When a Zn atom (bonded to 4 O; to 5 O without the defect; 2.61 Å from the defect) at an O vacancy with one H 2.3 Å away (charge -1; as H on metal; the missing O was bonded to 1 Ga and 3 Zn; the metals nearest to the vacant site are Ga at 1.5 Å, Zn at 1.7 Å, Zn at 1.7 Å, Zn at 2.6 Å and In at 3.4 Å) in amorphous oxide with a metal composition of In:Ga:Zn = 1:3:6 is calculated with HSE06 on r2SCAN geometries (remark: such values missed their lab check; a learned potential made the glass; metals trap two of the electrons, and in HSE06 such forms are almost never as stable as charge +1), the ⁶⁷Zn quadrupole coupling constant (C_Q) is 17.1 MHz.
We ran HSE06 on r2SCAN geometries on a Zn atom (bonded to 4 O; 3.67 Å from the defect) at an O vacancy holding two H (charge 0; as two H on metals; the missing O was bonded to 3 In and 1 Zn; nearest metals In at 2.0 Å, In at 2.1 Å, In at 2.4 Å, Zn at 2.7 Å and In at 3.3 Å) in a-In-Zn-O (cation ratio In:Zn = 2:1) (remark: such values missed their lab check; a learned potential made the glass) and found that its ⁶⁷Zn quadrupole coupling constant (C_Q) is 23.9 MHz.
When a Zn atom (neighbours O at 1.77 and 1.80 Å; nearest metal Zn at 2.86 Å; 2.45 Å from the defect) at an O vacancy (charge +2; the missing O was bonded to 1 Ga and 2 Zn; nearest metals Ga at 1.8 Å, Zn at 2.1 Å, Zn at 2.5 Å, Zn at 3.2 Å and Zn at 3.6 Å) in amorphous Ga-Zn oxide (Ga:Zn = 1:5) is calculated with LAK on r2SCAN geometries (remark: such values missed their lab check; a learned potential made the glass), the ⁶⁷Zn quadrupole coupling constant (C_Q) is -60.1 MHz and the EFG asymmetry parameter η is 0.18.
We ran HSE06 on r2SCAN geometries on a Zn atom (bonded to 5 O; 4.00 Å from the defect) at interstitial H (charge -1; as H on metal; nearest metals Zn at 1.6 Å, Zn at 1.6 Å, Ga at 3.0 Å, Zn at 3.5 Å and Zn at 3.6 Å) in amorphous Ga-Zn oxide (Ga:Zn = 1:2) (remark: such values missed their lab check; a learned potential made the glass; usually not the lowest form at this charge; includes a lasting rearrangement of the glass) and found that its ⁶⁷Zn quadrupole coupling constant (C_Q) is 18.5 MHz.
When a Zn atom (bonded to 5 O at 1.99 to 2.20 Å) in amorphous Ga-Zn oxide (Ga:Zn = 2:1) (defect-free, quenched sample 5) is calculated with r2SCAN with semicore states (remark: such values missed their lab check; a learned potential made the glass), the ⁶⁷Zn quadrupole coupling constant (C_Q) is -12.7 MHz.
We ran r2SCAN meta-GGA on a Zn atom (bonded to 4 O; to 5 O without the defect; 2.94 Å from the defect) at an O vacancy holding one H (charge -1; as H on metal; the missing O was bonded to 2 In and 2 Zn; nearest metals In at 1.4 Å, In at 2.3 Å, Zn at 2.4 Å, Zn at 3.1 Å and Zn at 3.1 Å) in amorphous oxide with a metal composition of In:Ga:Zn = 2:1:3 (remark: such values missed their lab check; a learned potential made the glass; it may ionize in a larger cell; metals trap two of the electrons, and in HSE06 such forms are almost never as stable as charge +1) and found that its ⁶⁷Zn quadrupole coupling constant (C_Q) is -16.7 MHz and its EFG asymmetry parameter η is 0.72.
We ran LAK on r2SCAN geometries on a Zn atom (bonded to 4 O; 3.12 Å from the defect) at interstitial H (charge -1; as a hydroxyl; nearest metals In at 2.4 Å, In at 2.6 Å, Zn at 2.6 Å, Zn at 2.8 Å and Ga at 2.9 Å) in a-InGaZnO4 cooled at a rate of 270 × 10¹² K/s (remark: such values missed their lab check; a learned potential made the glass; it may ionize in a larger cell; metals trap two of the electrons, and in HSE06 such forms are almost never as stable as charge +1; includes a lasting rearrangement of the glass) and found that its ⁶⁷Zn quadrupole coupling constant (C_Q) is 23.6 MHz.
We ran r2SCAN with semicore states on a Zn atom (bonded to 4 O at 1.93 to 2.13 Å) in a-In-Zn-O (cation ratio In:Zn = 1:2) (defect-free, melt-quenched sample 5) (remark: such values missed their lab check; a learned potential made the glass) and found that its ⁶⁷Zn quadrupole coupling constant (C_Q) is 24.7 MHz.
We ran r2SCAN meta-GGA on a Zn atom (bonded to 4 O; 2.87 Å from the defect) at interstitial H (charge -1; as H on metal; nearest metals Zn at 1.6 Å, Zn at 1.6 Å, Zn at 2.6 Å, Zn at 2.7 Å and Zn at 2.9 Å) in a-In-Zn-O (cation ratio In:Zn = 1:5) (remark: such values missed their lab check; a learned potential made the glass; the structure isn't a minimum in HSE06; usually not the lowest form at this charge; includes a lasting rearrangement of the glass) and found that its ⁶⁷Zn quadrupole coupling constant (C_Q) is 11.7 MHz and its EFG asymmetry parameter η is 0.60.
When a Zn atom (bonded to 4 O; 2.53 Å from the defect) (the lower in coupling of 2 such) at an O vacancy holding two H (charge +2; as one H on metal and a hydroxyl; the missing O was bonded to 1 Ga and 2 Zn; nearest metals Ga at 1.7 Å, Zn at 2.1 Å, Zn at 2.1 Å, Zn at 2.9 Å and Zn at 3.8 Å) in a-Ga-Zn-O (cation ratio Ga:Zn = 1:1) is calculated with HSE06 on r2SCAN geometries (remark: such values missed their lab check; a learned potential made the glass), the ⁶⁷Zn quadrupole coupling constant (C_Q) is -30.4 MHz.
When a Zn atom (neighbours O at 1.91, 1.95 and 2.04 Å; H at 1.60 Å; nearest metal In at 2.86 Å; 1.6 Å from the defect) at an O vacancy holding one H (charge -1; as H on metal; the missing O was bonded to 3 In and 1 Zn; nearest metals Zn at 1.7 Å, In at 1.9 Å, In at 2.7 Å, Zn at 3.1 Å and In at 3.2 Å) in amorphous In-Ga-Zn oxide (In:Ga:Zn = 5:1:6) is calculated with HSE06 on r2SCAN geometries (remark: such values missed their lab check; a learned potential made the glass; metals trap two of the electrons, and in HSE06 such forms are almost never as stable as charge +1), the ⁶⁷Zn quadrupole coupling constant (C_Q) is 19.6 MHz and the EFG asymmetry parameter η is 0.41.
We ran LAK on r2SCAN geometries on a Zn atom (bonded to 3 O; to 4 O without the defect; 2.72 Å from the defect) at an O vacancy holding two H (charge 0; as two H on metals; the missing O was bonded to 2 Ga and 1 Zn; nearest metals Ga at 1.7 Å, Zn at 2.6 Å, Ga at 2.6 Å, Ga at 3.1 Å and Ga at 3.1 Å) in amorphous In-Ga-Zn oxide (In:Ga:Zn = 1:2:1) (remark: such values missed their lab check; a learned potential made the glass; includes a lasting rearrangement of the glass) and found that its ⁶⁷Zn quadrupole coupling constant (C_Q) is 45.7 MHz.
We ran HSE06 on r2SCAN geometries on a Zn atom (bonded to 4 O; 3.76 Å from the defect) at interstitial H (charge -1; as H on metal; nearest metals In at 1.8 Å, In at 1.9 Å, Zn at 3.0 Å, In at 3.2 Å and Ga at 3.2 Å) in amorphous oxide with a metal composition of In:Ga:Zn = 3:2:1 (remark: such values missed their lab check; a learned potential made the glass; usually not the lowest form at this charge; includes a lasting rearrangement of the glass) and found that its ⁶⁷Zn quadrupole coupling constant (C_Q) is 43.6 MHz.
When a Zn atom (bonded to 4 O and 1 H; to 4 O without the defect; 2.08 Å from the defect) at an O vacancy with one H 3.6 Å away (charge -1; as H on metal; the missing O was bonded to 1 Ga and 3 Zn; the metals nearest to the vacant site are Zn at 1.2 Å, Ga at 1.6 Å, Zn at 2.4 Å, Ga at 3.0 Å and Ga at 3.5 Å) in amorphous oxide with a metal composition of In:Ga:Zn = 1:3:2 is calculated with r2SCAN meta-GGA (remark: such values missed their lab check; a learned potential made the glass; metals trap two of the electrons, and in HSE06 such forms are almost never as stable as charge +1), the ⁶⁷Zn quadrupole coupling constant (C_Q) is 27.6 MHz and the EFG asymmetry parameter η is 0.18.
When a Zn atom (bonded to 4 O; 3.96 Å from the defect) at an O vacancy (charge +2; the missing O was bonded to 1 In and 3 Zn; nearest metals Zn at 1.8 Å, Zn at 2.0 Å, Zn at 2.2 Å, In at 2.4 Å and Ga at 3.5 Å) in amorphous oxide with a metal composition of In:Ga:Zn = 1:1:4 is calculated with r2SCAN meta-GGA (remark: such values missed their lab check; a learned potential made the glass), the ⁶⁷Zn quadrupole coupling constant (C_Q) is -17.7 MHz and the EFG asymmetry parameter η is 0.77.
We ran r2SCAN with semicore states on a Zn atom (bonded to 4 O at 1.92 to 2.07 Å) in a-In-Zn-O (cation ratio In:Zn = 5:1) (defect-free, melt-quenched sample 6) (remark: such values missed their lab check; a learned potential made the glass) and found that its ⁶⁷Zn quadrupole coupling constant (C_Q) is -23.5 MHz.
When a Zn atom (bonded to 4 O and 1 H; to 5 O without the defect; 1.92 Å from the defect) at an O vacancy holding one H (charge +1; as H on metal; the missing O was bonded to 3 In and 1 Zn; nearest metals In at 2.0 Å, Zn at 2.0 Å, In at 2.3 Å, In at 2.4 Å and Ga at 3.2 Å) in amorphous oxide with a metal composition of In:Ga:Zn = 2:1:1 is calculated with HSE06 on r2SCAN geometries (remark: such values missed their lab check; a learned potential made the glass), the ⁶⁷Zn quadrupole coupling constant (C_Q) is 35.1 MHz.
We ran LAK on r2SCAN geometries on a Zn atom (bonded to 4 O at 1.94 to 1.97 Å) in amorphous In-Ga-Zn oxide (In:Ga:Zn = 1:1:2) (defect-free, quenched sample 7) (remark: such values missed their lab check; a learned potential made the glass; the sign means little, as η is near 1) and found that its ⁶⁷Zn quadrupole coupling constant (C_Q) is 16.2 MHz.
When a Zn atom (bonded to 4 O; 3.70 Å from the defect) at an O vacancy holding one H (charge +1; as H on metal; the missing O was bonded to 1 In and 3 Zn; nearest metals Zn at 2.0 Å, Zn at 2.1 Å, In at 2.4 Å, Zn at 2.8 Å and Zn at 3.4 Å) in amorphous In-Zn oxide (In:Zn = 1:3) is calculated with LAK on r2SCAN geometries (remark: such values missed their lab check; a learned potential made the glass), the ⁶⁷Zn quadrupole coupling constant (C_Q) is 13.0 MHz.
We ran r2SCAN meta-GGA on a Zn atom (bonded to 4 O; 2.93 Å from the defect) at an O vacancy holding two H (charge 0; as two H on metals; the missing O was bonded to 3 Ga; nearest metals Ga at 1.8 Å, Ga at 2.1 Å, Ga at 2.2 Å, Ga at 3.1 Å and Zn at 3.4 Å) in amorphous Ga-Zn oxide (Ga:Zn = 5:1) (remark: such values missed their lab check; a learned potential made the glass) and found that its ⁶⁷Zn quadrupole coupling constant (C_Q) is -17.3 MHz and its EFG asymmetry parameter η is 0.72.
We ran r2SCAN meta-GGA on a Zn atom (with a share of the trapped electrons; neighbours O at 1.96 and 2.06 Å; nearest metal Zn at 2.51 Å; 1.87 Å from the defect) at an O vacancy with one H 2.1 Å away (charge -1; as H on metal; the missing O was bonded to 1 In and 3 Zn; the metals nearest to the vacant site are Zn at 1.6 Å, Zn at 1.9 Å, In at 2.0 Å, Zn at 2.7 Å and Zn at 3.3 Å) in amorphous oxide with a metal composition of In:Ga:Zn = 3:1:1 (remark: such values missed their lab check; a learned potential made the glass; it may ionize in a larger cell; metals trap two of the electrons, and in HSE06 such forms are almost never as stable as charge +1) and found that its ⁶⁷Zn quadrupole coupling constant (C_Q) is 37.0 MHz and its EFG asymmetry parameter η is 0.57.
When a Zn atom (bonded to 5 O; 2.48 Å from the defect) at interstitial H (charge +1; as a hydroxyl; nearest metals Zn at 2.5 Å, In at 2.7 Å, Zn at 2.7 Å, In at 2.8 Å and Ga at 3.1 Å) in amorphous oxide with a metal composition of In:Ga:Zn = 2:3:1 is calculated with r2SCAN meta-GGA (remark: such values missed their lab check; a learned potential made the glass; includes a lasting rearrangement of the glass), the ⁶⁷Zn quadrupole coupling constant (C_Q) is 12.0 MHz and the EFG asymmetry parameter η is 0.19.